Calculated properties

Task: estimate the MACE-MPA-0 (machine-learned potential) result for SbZr₅ (Cmmm) (remark: doubtful: it relaxed to a cell whose proportions differ from the given one's by over 8%).
Answer: E_f -0.3 eV/atom

Q: What does r2SCAN give for Pb₂ScTaO₆ (lead scandium tantalum oxide) (Pmm2)?
A: The E_f is -2.6 eV/atom.

Q: What does SG4 give for AlCaLaSn (Amm2)?
A: The E_f is -0.6 eV/atom.

Q: What does r2SCAN-L give for Fe₂MnNi₂Pd (P4mm) (remark: doubtful: it includes the strain energy of another functional's geometry)?
A: The E_f is -0.1 eV/atom.

Q: What does BEEF-vdW give for GeMn₆Zn (P6̄m2) (remark: doubtful: it includes the strain energy of another functional's geometry)?
A: The E_f is 0.1 eV/atom.

Task: estimate the PET-OMAD-S (machine-learned potential) result for NbWB2 (P1) (P1 order with 55% unlike pairs).
Answer: E_f -0.7 eV/atom

Task: estimate the SevenNet-0 (machine-learned potential) result for Sc4AgNi2Zn (R-3m).
Answer: E_f -0.4 eV/atom

Task: estimate the MACE-MPA-0 (machine-learned potential) result for Fe₈GaP₄ (I4/m).
Answer: E_f -0.3 eV/atom

Q: What does PBEsol+D3 give for BrCl₂Rb₃ (P3̄m1)?
A: The E_f is -2.2 eV/atom.

Q: What does r2SCAN give for NaAu3ZrSe2S2 (Cmm2)?
A: The E_f is -0.7 eV/atom.

Q: What does optB86b-vdW give for Si₂TiZr₂ (P4/mbm) (remark: doubtful: it includes the strain energy of another functional's geometry)?
A: The E_f is -0.9 eV/atom.

Q: What does PBEsol give for BaGa₂PtZn (I4̄m2)?
A: The E_f is -0.5 eV/atom.